Computed values

RPA@r2SCAN predicts that orthorhombic V₃CrB₂ (space group Fmm2) (remark: doubtful: the cell and its end members may not have kept one structure) has a ΔE_mix vs. I4/mcm Cr₂B and I4/mcm V₂B of -3.044 meV atom⁻¹. LDA gives VCrB (space group Ima2) (remark: doubtful: the cell and its end members may not have kept one structure) a ΔE_mix vs. I4/mcm Cr₂B and I4/mcm V₂B of -11.12 meV atom⁻¹. RPA@r2SCAN gives VCr3B2 (space group Fmm2) (remark: doubtful: the cell and its end members may not have kept one structure) a ΔE_mix vs. I4/mcm Cr₂B and I4/mcm V₂B of -3.359 meV atom⁻¹.